First-principles data

3C-SiC, chromium dopant on a silicon site (CrSi), 3C polytype, charge +1, spin 1/2, about D2d symmetry, nucleus: C with 4 Si at 1.88 to 1.90 Å, 4.74 Å from the atom with the most spin, mean of 4 alike; r2SCAN on HSE06 geometries (remark: in a test radical the isotropic part was over 25% off the all-electron value); isotropic ¹³C hyperfine coupling a -1.51 MHz; axial ¹³C hyperfine coupling b (A∥ = a + 2b) -0.59 MHz